DFT results

1. adsorbate-free Si(100) reconstructed p(2×2) with buckled dimers, reaction SiMe3(NMe2) → SiMe3* + NMe2* (dissociative adsorption), 1.18 nm² slab cell: HSE06-D3(BJ)//r²SCAN+rVV10 (remark: not checked against measurements) adsorption energy before reaction (negative if bound) -1.87 eV, energy of the product relative to the separated reactants -2.73 eV